Computed values

| Compound | Case | Functional | Remark | Thermochemical onset at 0 K [eV] |
|---|---|---|---|---|
| dipolar dissociation (DD) channel e⁻ + SiCl$_{2}$(NH$_{2}$) → [NH$_{2}$]⁻ + [SiCl$_{2}$]⁺ + e⁻ (gas phase) | - | CCSD(T)//ωB97X-D3(BJ) | not checked against measurements | 11.62 |
| H atom loss on electron ionization of gaseous C$_{2}$F$_{5}$CH$_{2}$OH leaving a rearranged CF$_{3}$CF$_{2}$CH$_{2}$O⁺ cation and 2 free electrons | parent molecule: 2,2,3,3,3-pentafluoro-1-propanol | B2GP-PLYP-D3(BJ)//ωB97X-D3(BJ) | this method's mean absolute error is over its lab check's limit | 12.21 |
| the gas-phase dissociative electron attachment e⁻ + HfCl4(C2H4) → HfCl3(C2H4) + Cl⁻ | - | ωB97M-V//ωB97X-D3(BJ) | not checked against measurements | 0.59 |
| gas-phase dissociative electron attachment e⁻ + Mg(NH2)(OiPr) → Mg(OiPr)⁻ + NH2 | - | B2GP-PLYP-D3(BJ)//ωB97X-D3(BJ) | not checked against measurements | 2.34 |
| the gas-phase dissociative ionization e⁻ + MoCl5(SMe2) → MoCl5⁺ + Me2S + 2 e⁻ | - | r²SCAN-D4//ωB97X-D3(BJ) | not checked against measurements | 9.74 |
| the gas-phase dissociative ionization e⁻ + TaCl4(OMe) → TaCl4 + OCH3⁺ (rearranged) + 2 e⁻ | - | ωB97M-V//ωB97X-D3(BJ) | not checked against measurements | 11.11 |
| gas-phase dissociative electron attachment e⁻ + GaMeI2 → GaI2 + CH3⁻ | - | B2GP-PLYP-D3(BJ)//ωB97X-D3(BJ) | not checked against measurements | 2.96 |
| the gas-phase dissociative ionization e⁻ + SnH2Cl → SnH2 + Cl⁺ + 2 e⁻ | - | r²SCAN-D4//ωB97X-D3(BJ) | not checked against measurements | 16.07 |
| gas-phase dissociative ionization e⁻ + ZrCl3(NHMe) → ZrCl3 + NHMe⁺ (rearranged) + 2 e⁻ | - | PBE0-D3(BJ)//ωB97X-D3(BJ) | not checked against measurements | 10.03 |
| the gas-phase dissociative electron attachment e⁻ + SiH2(OtBu) → SiH2 + OtBu⁻ | - | r²SCAN-D4//ωB97X-D3(BJ) | not checked against measurements | 2.20 |
| gas-phase dissociative electron attachment e⁻ + GaHMe → GaH + CH3⁻ | - | B2GP-PLYP-D3(BJ)//ωB97X-D3(BJ) | not checked against measurements | 1.51 |
| gas-phase dissociative ionization e⁻ + RhMe2 → RhMe + CH3⁺ + 2 e⁻ | - | CCSD(T)//ωB97X-D3(BJ) | not checked against measurements; a ground state's spin is unsure | 12.23 |
| dissociative attachment process e + GeCl$_{2}$Br$_{2}$ → Cl⁻ + GeClBr$_{2}$ in the gas phase | - | ωB97M-V//ωB97X-D3(BJ) | not checked against measurements | 0.09 |
| process e⁻ + SiH(OH) → SiH + OH⁻ (dissociative attachment, gas phase) | - | B2GP-PLYP-D3(BJ)//ωB97X-D3(BJ) | not checked against measurements | 3.34 |
| gas-phase ion-pair formation e⁻ + AlCl(NMe2)2 → Al(NMe2)2⁺ + Cl⁻ + e⁻ | - | PBE0-D3(BJ)//ωB97X-D3(BJ) | not checked against measurements | 7.96 |
| the gas-phase dissociative ionization e⁻ + Ga(NEtMe)3 → Ga(NEtMe)2⁺ + NEtMe + 2 e⁻ | - | ωB97M-V//ωB97X-D3(BJ) | not checked against measurements | 8.94 |